[r2SCAN meta-GGA] tetragonal MoSi2 in I4/mmm, No. 139, Nb substituting for Mo at the (110) stacking fault, with a shift of 1/4[1-11] (remark: not checked against measurements): segregation energy at the site closest to the fault plane (negative = bound) = -0.005 eV, segregation energy at the lowest-energy site near the fault (negative = bound) = -0.089 eV
[BEEF-vdW on rescaled rev-vdW-DF2 geometries] substitutional Pt at the Ni site 1.4 Å below the Al-terminated NiAl(100) surface (remark: the same calculation in rev-vdW-DF2 missed its lab check on pure metals): impurity segregation energy, E(this site) − E(same site type 4.3 Å deep) = -0.14 eV
[PBEsol on r²SCAN geometries] InN in P63mc, interstitial H at the inversion domain boundary of the type IDB* on (10-10), charge +1 (remark: not checked against measurements): defect–fault interaction energy at the energetically preferred fault site, negative if attractive = -0.453 eV
[HSE06 on r²SCAN geometries] cubic ZnSe in F-43m, No. 216, interstitial H atom at an intrinsic stacking fault (ISF) on (111), charge +1 (remark: not checked against measurements): minimum segregation energy over sites in the planar fault, for the side of the polar fault on which the defect has the lower energy, negative if bound to the fault = -0.058 eV
[HSE06 on r²SCAN geometries (VASP)] cubic AlP in F-43m, No. 216, P vacancy at the (111) intrinsic stacking fault, charge +1 (remark: not checked against measurements; uncertain by about 0.005 eV from the potential step across the fault): dopant segregation energy at the site closest to the fault plane, taken from the side of the polar fault with the lower dopant energy, negative values meaning segregation is favored = 0.019 eV, minimum segregation energy over sites near the planar fault, for the side of the polar fault on which the defect has the lower energy, negative if bound to the fault = 0.012 eV
[HSE06 on r²SCAN geometries] cubic AlAs in F-43m, No. 216, Sb substituting for As at the (110) antiphase boundary, after sliding sideways from the ideal structure, charge 0 (remark: not checked against measurements; the reference site may not be converged): segregation energy at the site closest to the fault plane (negative = bound) = -0.315 eV
[RPBE on r²SCAN geometries] cubic Nb in Im-3m, No. 229, tin on a niobium site at a coherent twin boundary (CTB) on (112), after sliding sideways from the ideal structure (remark: not checked against measurements; the reference site may not be converged): segregation energy at the site closest to the fault plane (negative = bound) = -0.054 eV
[r²SCAN+rVV10 on rescaled rev-vdW-DF2 geometries] single In-for-Si substitution 3.1 Å beneath the terminating Ni layer of δ-Ni2Si(100), axes b < a < c (remark: the same calculation in rev-vdW-DF2 missed its lab check on pure metals): impurity segregation energy, E(this site) − E(same site type 3.5 Å deep) = 0.07 eV
[PBEsol on r²SCAN geometries] hexagonal Ru in P6_3/mmc, No. 194, chromium on the ruthenium sublattice at the γus configuration for (10-10) slip by 1/3[-12-10] (remark: not checked against measurements; the reference site may not be converged; this method finds another magnetic state): segregation energy at the site closest to the fault plane (negative = bound) = 0.105 eV, segregation energy at the lowest-energy site near the fault (negative = bound) = -0.167 eV
[PBEsol on r²SCAN geometries] InAs in F-43m, Be on In's site at the coherent twin boundary on (111), a rotation twin, charge -1 (remark: not checked against measurements): dopant segregation energy at the site closest to the fault plane, taken from the side of the polar fault with the lower dopant energy, negative values meaning segregation is favored = 0.036 eV, minimum segregation energy over sites near the planar fault, for the side of the polar fault on which the defect has the lower energy, negative if bound to the fault = 0.001 eV
[RPBE on r²SCAN geometries] cubic RuAl in Pm-3m, No. 221, Ta substituting for Al at the (112) antiphase boundary, with a shift of 1/2[11-1], after sliding sideways from the ideal structure (remark: not checked against measurements; may be too low, as whole planes slid): segregation energy at the site closest to the fault plane (negative = bound) = 0.500 eV, segregation energy at the lowest-energy site near the fault (negative = bound) = 0.223 eV
[r2SCAN meta-GGA] hexagonal GaN in P6_3mc, No. 186, Be substituting for Ga at an extrinsic stacking fault (ESF) on (0001), charge -1 (remark: not checked against measurements): dopant segregation energy at the site closest to the fault plane, taken from the side of the polar fault with the lower dopant energy, negative values meaning segregation is favored = 0.185 eV, minimum segregation energy over sites near the planar fault, for the side of the polar fault on which the defect has the lower energy, negative if bound to the fault = 0.012 eV
[HSE06 on r²SCAN geometries (VASP)] hexagonal SiC in P6_3mc, No. 186, substitutional Zr on the Si site at the (3,1) single Shockley stacking fault on the (0001) plane, 4H polytype, Zhdanov numbers counted towards the Si face, charge 0 (remark: not checked against measurements): segregation energy at the site closest to the fault plane (relative to the bulk cubic site, negative if bound) = 0.233 eV, minimum segregation energy over sites near the fault (with respect to the cubic site in the bulk, negative for attraction) = -0.011 eV
[HSE06 on r²SCAN geometries (VASP)] cubic Ge in Fd-3m, No. 227, antimony on a germanium site at a coherent twin boundary (CTB) on (111), charge 0, with its carrier, as in a heavily doped crystal (remark: not checked against measurements; the cell has little or no gap): segregation energy at the site closest to the fault plane (negative = bound) = -0.053 eV
[PBEsol on r²SCAN geometries] cubic Ir in Fm-3m, No. 225, V substituting for Ir at an intrinsic stacking fault (ISF) on (111) (remark: not checked against measurements): segregation energy at the site closest to the fault plane (negative = bound) = -0.278 eV
[r2SCAN meta-GGA] Ti in P63/mmc, Bi on Ti's site at the I2 stacking fault on (0001) (remark: not checked against measurements): segregation energy at the site closest to the fault plane (negative = bound) = -0.570 eV
[r2SCAN meta-GGA] hexagonal AlN in P6_3mc, No. 186, Zr_Al at the (10-10) IDB* inversion domain boundary, charge +1 (remark: not checked against measurements): segregation energy at the site closest to the fault plane (negative = bound) = -0.012 eV, segregation energy at the lowest-energy site near the fault (negative = bound) = -0.019 eV
[r²SCAN (VASP)] cubic GaSb in F-43m, No. 216, Bi substituting for Sb at the (110) antiphase boundary, charge 0 (remark: not checked against measurements): segregation energy at the site closest to the fault plane (negative = bound) = -0.070 eV
[r2SCAN meta-GGA] cubic Rh in Fm-3m, No. 225, Mg substituting for Rh at an intrinsic stacking fault (ISF) on (111) (remark: not checked against measurements): segregation energy at the site closest to the fault plane (negative = bound) = -0.202 eV
[r2SCAN meta-GGA] Al in Fm-3m, V on Al's site at the coherent twin boundary on (111) (remark: not checked against measurements; the reference site may not be converged): segregation energy at the site closest to the fault plane (negative = bound) = 0.020 eV
[PBEsol on rescaled r²SCAN geometries (VASP)] cubic Si in Fd-3m, No. 227, B substituting for Si at an extrinsic stacking fault (ESF) on (111), charge 0, with its carrier, as in a heavily doped crystal (remark: not checked against measurements): segregation energy at the site closest to the fault plane (negative = bound) = -0.039 eV
[PBEsol on rescaled r²SCAN geometries (VASP)] cubic GaAs in F-43m, No. 216, Cd substituting for Ga at an intrinsic stacking fault (ISF) on (111), charge -1 (remark: not checked against measurements; uncertain by about 0.005 eV from the potential step across the fault): dopant segregation energy at the site closest to the fault plane, taken from the side of the polar fault with the lower dopant energy, negative values meaning segregation is favored = -0.021 eV
[r²SCAN+rVV10 on rescaled rev-vdW-DF2 geometries] Ti substituting for one Co atom at a depth of 0.9 Å in Co/Si-terminated CoSi(100) (remark: the same calculation in rev-vdW-DF2 missed its lab check on pure metals; the slab may have a lower magnetic state): impurity segregation energy, E(this site) − E(same site type 4.3 Å deep) = -1.63 eV
[rev-vdW-DF2] single B dopant replacing a host atom 1.2 Å under the Cu(110) surface, B relaxes off the site (remark: this method missed its lab check on pure metals; a whole plane shifted sideways, so it may depend on the slab's size; reference state: a whole plane shifted sideways, so it may depend on the slab's size): impurity segregation energy, E(this site) − E(same site type 3.7 Å deep) = -0.41 eV
[rev-vdW-DF2] substitutional Sb on one Si site 1.5 Å below the Si-terminated IrSi(011) surface, axes b < a < c (remark: this method missed its lab check on pure metals; metastable, as the impurity lies lower away from the site; reference state: a whole plane shifted sideways, so it may depend on the slab's size): impurity segregation energy, E(this site) − E(same site type 4.5 Å deep) = 0.16 eV
[r2SCAN meta-GGA] hexagonal Hf in P6_3/mmc, No. 194, substitutional Ta solute on the Hf site at the (0001) deformation fault (I2) (remark: not checked against measurements): segregation energy at the site closest to the fault plane (negative = bound) = -0.185 eV
[r2SCAN meta-GGA] hexagonal Zr in P6_3/mmc, No. 194, substitutional Si solute on the Zr site at the (0001) deformation fault (I2) (remark: not checked against measurements): segregation energy at the site closest to the fault plane (negative = bound) = -0.395 eV
[RPBE on r²SCAN geometries] Au in Fm-3m, Ta on Au's site at the intrinsic stacking fault on (111) (remark: not checked against measurements): segregation energy at the site closest to the fault plane (negative = bound) = 0.070 eV, segregation energy at the lowest-energy site near the fault (negative = bound) = 0.011 eV
[BEEF-vdW on rescaled rev-vdW-DF2 geometries] substitutional Ge on the Rh site 0.8 Å below the Si-terminated (011) surface of MnP-type RhSi, axes b < a < c, Ge relaxes off the site (remark: the same calculation in rev-vdW-DF2 missed its lab check on pure metals; metastable, as the impurity lies lower away from the site; reference state: a whole plane shifted sideways, so it may depend on the slab's size; reference state: metastable, as a structure with a displaced host atom lies lower): impurity segregation energy, E(this site) − E(same site type 3.3 Å deep) = -0.96 eV
[HSE06 on r²SCAN geometries (VASP)] GaP in F-43m, N on P's site at the antiphase boundary on (110), after sliding sideways from the ideal structure, charge 0 (remark: not checked against measurements; the reference site may not be converged): segregation energy at the site closest to the fault plane (negative = bound) = 0.253 eV, segregation energy at the lowest-energy site near the fault (negative = bound) = -0.217 eV
[RPBE on r²SCAN geometries] cubic IrAl in Pm-3m, No. 221, Pt substituting for Al at the (110) antiphase boundary, with a shift of 1/2[1-11], after sliding sideways from the ideal structure (remark: not checked against measurements; the reference site may not be converged): segregation energy at the site closest to the fault plane (negative = bound) = -0.291 eV
[r2SCAN meta-GGA] hexagonal Os in P6_3/mmc, No. 194, (0001) intrinsic stacking fault of type I2 with an O interstitial (remark: not checked against measurements): defect–fault interaction energy at the energetically preferred fault site, negative if attractive = -1.698 eV